Computed values

interstitial H close to the interface of Al₂O₃ on the In-terminated (001) surface of InP (4.4 Å into the amorphous Al2O3 from interface 1, the upper cation-terminated (001) face of InP against Al2O3, bonded to 1 O at charge +1, bonded to 2 Al at charge -1) was studied in r²SCAN (remark: one site in one model; shallow levels aren't counted; its depth differs with its charge), where its sole stable charge state within the InP band gap equals 1 e.